First-principles data

Compound  System  Theory  Result
gas-phase silylation Pt(CH3)2(cod) + Si2H6 → Pt(SiH3)(CH3)(cod) + SiH3CH3  cod: 1,5-cyclooctadiene  ωB97X-D3(BJ)  Pt–Si internuclear separation for the new bond in the first-listed product 2.31 angstrom; Mayer bond order (MBO) of the newly formed Pt–Si bond in the first product 0.96; Hirshfeld atomic charge of platinum in product 1 0.25 e; interatomic distance R(Si-C) of the newly created bond in the second product 1.87 angstrom; second-product Mayer bond order for the newly created Si–C bond 1.10; Hirshfeld (stockholder) charge on the second product's Si atom 0.31 e
gas-phase conversion of PtCl2(CO)2 to Pt(SiH3)Cl(CO)2 via silylation by Si2H6 with release of SiH3Cl  -  ωB97X-D3(BJ)  Pt–Si internuclear separation for the new bond in the first-listed product 2.36 angstrom; Mayer bond order (MBO) of the newly formed Pt–Si bond in the first product 0.83; Hirshfeld atomic charge of platinum in product 1 0.20 e; interatomic distance R(Si-Cl) of the newly created bond in the second product 2.05 angstrom; second-product Mayer bond order for the newly created Si–Cl bond 1.13; Hirshfeld (stockholder) charge on the second product's Si atom 0.34 e